Q: What does transition-state theory on r²SCAN+rVV10 give for the reaction [C2H3O2]* + WCl5 → Cl* + [C2H3O2]WCl4 at a full inhibitor layer of acetic acid (bound by AcOH + NH2* → C2H3O2* + NH3; 4.3 per nm²) on a-Si3N4 slab terminated by NH2 (4.3 nm⁻²) and NH (4.3 nm⁻²) (1.16 nm² cell, gas at 10 Pa) (remark: not checked against measurements; its edge-sharing tetrahedra may be unusually reactive; one patch of a glass that a learned potential made; the slab has a lower form; with estimated vibrations)?
A: The Arrhenius activation energy of the reaction from the adsorbed state (400 °C) is 1.39 eV, the log10 of the prefactor of the reaction from the adsorbed state in s⁻¹ (400 °C) is 13.2, the log10 of the rate constant of the reaction from the adsorbed state in s⁻¹ (400 °C) is 2.8 and the log10 of the reaction probability per collision (400 °C) is -7.6.

Task: estimate the transition-state theory on HSE06-D3(BJ)//r²SCAN+rVV10 result for the reaction O-H* + MoCl5 → O-MoCl4* + HCl at a full inhibitor layer of tris(dimethylamino)(methyl)silane (bound by SiMe(NMe2)3 + H* → SiC5H15N2* + C2H7N; 1.4 per nm²), less one molecule per cell, on amorphous SiO2 with 4.1×10¹⁴ OH/cm² (1.45 nm² cell, gas at 10 Pa) (remark: not checked against measurements; one patch of a glass that a learned potential made; the slab has a lower form; with estimated vibrations).
Answer: Arrhenius activation energy of the reaction from the adsorbed state (400 °C) 0.77 eV, log10 of the rate constant of the reaction from the adsorbed state in s⁻¹ (400 °C) 7.4, log10 of the reverse rate constant in s⁻¹ (400 °C) 9.0, Arrhenius activation energy of desorption of the gaseous product (400 °C) 0.24 eV, log10 of the rate constant of desorption of the gaseous product in s⁻¹ (400 °C) 12.5 and log10 of the reaction probability per collision (400 °C) -1.3

Q: What does transition-state theory on HSE06-D3(BJ)//r²SCAN+rVV10 give for the reaction Cl* + AsH3 → AsH2* + HCl on Si0.5Ge0.5(100)-(2×1):Cl (1 Cl per dimer atom) (1.22 nm² cell, gas at 10 Pa) (remark: r2SCAN+rVV10 missed its lab check on sticking probabilities; one random arrangement of the alloy)?
A: The Arrhenius activation energy of the reaction from the adsorbed state (250 °C) is 0.85 eV, the log10 of the rate constant of the reaction from the adsorbed state in s⁻¹ (250 °C) is 2.7, the log10 of the reverse rate constant in s⁻¹ (250 °C) is 7.9 and the log10 of the reaction probability per collision (250 °C) is -10.2.

Q: What does transition-state theory on r²SCAN+rVV10 give for the reaction HfCl4 → HfCl3* + Cl* at a full inhibitor layer of bis(dimethylamino)dimethylsilane (bound by SiMe2(NMe2)2 → SiC6H17N2* + ½ H2; 0.7 per nm²) on bare Co(0001) surface (1.47 nm² cell, gas at 10 Pa) (remark: not checked against measurements; with estimated vibrations)?
A: The Arrhenius activation energy of the reaction from the adsorbed state (250 °C) is 0.36 eV, the log10 of the prefactor of the reaction from the adsorbed state in s⁻¹ (250 °C) is 13.1, the log10 of the rate constant of the reaction from the adsorbed state in s⁻¹ (250 °C) is 9.7, the log10 of the reverse rate constant in s⁻¹ (250 °C) is 8.4 and the log10 of the forward rate per site in s⁻¹, ignoring the reverse reaction (250 °C) is 4.1.

Q: What does transition-state theory on optB88-vdW//r²SCAN+rVV10 give for the reaction Ru(EtCp)2 → C14H17Ru* + H* (by C-H scission, on the surface's metal atoms; Ru(EtCp)2 = bis(ethylcyclopentadienyl)ruthenium) at a full inhibitor layer of 1,2,4-triazole (bound by triazole → C2H2N3* + ½ H2; 5.6 per nm²) on TiN(100) (clean surface) (1.78 nm² cell, gas at 10 Pa) (remark: not checked against measurements; from a constrained structure, not a true saddle; with estimated vibrations)?
A: The Arrhenius activation energy of the reaction from the adsorbed state (250 °C) is 3.61 eV, the log10 of the rate constant of the reaction from the adsorbed state in s⁻¹ (250 °C) is -21.3 and the log10 of the reaction probability per collision (250 °C) is -29.1.

Task: estimate the transition-state theory on rev-vdW-DF2//r²SCAN+rVV10 result for the reaction Hacac → C5H7O2* + H* (by C-H scission; Hacac = acetylacetone (enol)) on bare Mo(110) surface (1.12 nm² cell, gas at 10 Pa) (remark: this method missed its lab check on sticking probabilities).
Answer: Arrhenius activation energy of the reaction from the adsorbed state (250 °C) 0.10 eV, log10 of the rate constant of the reaction from the adsorbed state in s⁻¹ (250 °C) 12.2, log10 of the reverse rate constant in s⁻¹ (250 °C) 5.8 and log10 of the reaction probability per collision (250 °C) 0.0

Task: estimate the transition-state theory on HSE06-D3(BJ)//r²SCAN+rVV10 result for the reaction O-H* + Hf(NO3)4 → O-Hf(NO3)3* + HNO3 on Cu2O(100) with 5.6 bridging OH per nm² (a model of copper's native oxide) (1.43 nm² cell, gas at 10 Pa) (remark: r2SCAN+rVV10 missed its lab check on sticking probabilities).
Answer: Arrhenius activation energy of the reaction from the adsorbed state (250 °C) 0.45 eV, log10 of the rate constant of the reaction from the adsorbed state in s⁻¹ (250 °C) 8.9, log10 of the reverse rate constant in s⁻¹ (250 °C) 12.5 and log10 of the reaction probability per collision (250 °C) 0.0

Q: What does transition-state theory on optB88-vdW//r²SCAN+rVV10 give for the reaction O-H* + Ru(tmm)(CO)3 → O-Ru(CO)3(tmm·H)* (Ru(tmm)(CO)3 = tricarbonyl(trimethylenemethane)ruthenium) at a full inhibitor layer of (dimethylamino)trimethylsilane (bound by SiMe3(NMe2) + H* → SiC3H9* + C2H7N; 3.4 per nm²) on amorphous InGaZnO4 with 6.9 OH per nm² (1.16 nm² cell, gas at 10 Pa) (remark: not checked against measurements; a surface atom is drawn up, over an unknown barrier; from a constrained structure, not a true saddle; one patch of a glass that a learned potential made; the slab has a lower form; with estimated vibrations)?
A: The Arrhenius activation energy of the reaction from the adsorbed state (250 °C) is 3.20 eV, the log10 of the rate constant of the reaction from the adsorbed state in s⁻¹ (250 °C) is -18.0 and the log10 of the reaction probability per collision (250 °C) is -31.2.

Task: estimate the transition-state theory on r²SCAN+rVV10 result for the reaction [CHO2]* + MoCl5 → Cl* + [CHO2]MoCl4* at a full inhibitor layer of HCOOH (bound by HCOOH → CHO2* + ½ H2; 7.4 per nm²), less one molecule per cell, on bare W(110) (1.48 nm² cell, gas at 10 Pa) (remark: not checked against measurements; with estimated vibrations).
Answer: Arrhenius activation energy of the reaction from the adsorbed state (400 °C) 1.22 eV, log10 of the prefactor of the reaction from the adsorbed state in s⁻¹ (400 °C) 13.2, log10 of the rate constant of the reaction from the adsorbed state in s⁻¹ (400 °C) 4.1, log10 of the reverse rate constant in s⁻¹ (400 °C) 6.7 and log10 of the forward rate per site in s⁻¹, ignoring the reverse reaction (400 °C) 3.8

Task: estimate the transition-state theory on rev-vdW-DF2//r²SCAN+rVV10 result for the reaction Ru(tmm)(CO)3 → Ru(tmm)(CO)2* + CO* (Ru(tmm)(CO)3 = tricarbonyl(trimethylenemethane)ruthenium) at a full inhibitor layer of pivalic acid (bound by tBuCOOH → C5H9O2* + ½ H2; 3.4 per nm²), less one molecule per cell, on bare Cu(111) surface (1.48 nm² cell, gas at 10 Pa) (remark: not checked against measurements; an unconfirmed saddle; the inhibitors move aside, over an unknown barrier; with estimated vibrations).
Answer: Arrhenius activation energy of the reaction from the adsorbed state (250 °C) 0.47 eV, log10 of the rate constant of the reaction from the adsorbed state in s⁻¹ (250 °C) 8.5, log10 of the reverse rate constant in s⁻¹ (250 °C) 6.6 and log10 of the forward rate per site in s⁻¹, ignoring the reverse reaction (250 °C) -1.4

Q: What does transition-state theory on HSE06-D3(BJ)//r²SCAN+rVV10 give for the reaction N-H* + Hf(OiPr)4 → N-Hf(OiPr)3* + iPrOH (Hf(OiPr)4 = tetraisopropoxohafnium) on AlN(0001) with 0.75 ML NH2 + 0.25 ML NH3 on the surface Al atoms (1.00 nm² cell, gas at 10 Pa) (remark: r2SCAN+rVV10 missed its lab check on sticking probabilities; a lower path may exist; crowded by its periodic images; the polar slab has an unscreened field)?
A: The Arrhenius activation energy of the reaction from the adsorbed state (250 °C) is 0.91 eV, the log10 of the rate constant of the reaction from the adsorbed state in s⁻¹ (250 °C) is 2.5, the log10 of the reverse rate constant in s⁻¹ (250 °C) is -0.2 and the log10 of the reaction probability per collision (250 °C) is -5.5.

Task: estimate the transition-state theory on optB88-vdW//r²SCAN+rVV10 result for the reaction O-H* + Zr(NMe2)4 → O-Zr(NMe2)3* + HNMe2 (Zr(NMe2)4 = tetrakis(dimethylamido)zirconium) on hydroxylated monoclinic ZrO2(-111), with 4.5 bridging OH per nm² (1.33 nm² cell, gas at 10 Pa) (remark: r2SCAN+rVV10 missed its lab check on sticking probabilities; a lower path may exist; includes a rearrangement of the surface).
Answer: Arrhenius activation energy of the reaction from the adsorbed state (250 °C) 0.42 eV and log10 of the rate constant of the reaction from the adsorbed state in s⁻¹ (250 °C) 9.3